Simulation summary

Within r2SCAN+D3(BJ), CdSnS$_{3}$ [R$\bar{3}$, no. 148] (using the ZnSnS$_{3}$ cell parameters) is found to have a mean distance to the nearest neighbour of 2.507 Å and a mean distance from the Cd site to its 3 nearest neighbours of 2.530 Å.
CuHfAs$_{2}$ [R$\bar{3}$m, no. 166] was studied in DFT-PBEsol, where its formation energy equals -0.26 eV per atom.